Simulation summary

r²SCAN+rVV10 predicts that a surface W atom (bonded to H and 10 W, and to C of the adsorbate; level with the adsorbate-free surface's top heavy atom; one of 2 alike) beside the adsorbed product of the step Et* → CH2=CH2* + H* (earlier: Et is adsorbed alone) on clean W(110) (adsorption density 0.88 nm⁻²) (remark: the product may have lower forms) has a bond length W-H of 2.01 Å, a shortest bond length W-W of 2.69 Å, a longest bond length W-W of 3.16 Å and a bond length W-C (to the adsorbate) of 2.34 Å.